Ga3Co2Mn (#123); LDA; net magnetic moment μ 0.36 μB per atom